Computed values

According to DFT-HSE06, the Ir_Al defect in α-aluminum oxide (remark: this charge state isn't settled) has a d_min(Ir–O), q = +3 of 1.87 Å, an Ir off-site displacement, q = +3 of 0.09 Å, a d_min(Ir–O), q = +2 of 1.87 Å, an Ir off-site displacement, q = +2 of 0.08 Å, a d_min(Ir–O), q = +1 of 1.96 Å and an Ir off-site displacement, q = +1 of 0.07 Å.
According to DFT-HSE06, the Ir_Zr defect in ZrO₂ (zirconium dioxide) in Pca2₁ has a d_min(Ir–O), q = 0 of 1.96 Å, an Ir off-site displacement, q = 0 of 0.31 Å, a d_min(Ir–O), q = -1 of 2.03 Å, an Ir off-site displacement, q = -1 of 0.40 Å, a d_min(Ir–O), q = -3 of 1.99 Å and an Ir off-site displacement, q = -3 of 1.02 Å.